When Pt2TiLi(111) (Fm-3m) is calculated with PBEsol, the γ_surf is 1.63 J/m^2.